phonons alone in r2SCAN, at 300 K predicts that ScNbB4 (Immm) (spin-orbit: if heavy) has an intrinsic (phonon-limited) resistivity ρ at 300 K of 7.97 micro-ohm cm and an electronic mean free path ℓ at T = 300 K from r²SCAN, with any spin–orbit coupling correction included of 27.5 nm.
phonons alone in r2SCAN, at 300 K predicts that Co4Be17Al3 (I-42m) (spin-orbit: if heavy) has an intrinsic (phonon-limited) resistivity ρ at 300 K of 20.71 micro-ohm cm and an electronic mean free path ℓ at T = 300 K from r²SCAN, with any spin–orbit coupling correction included of 13.4 nm.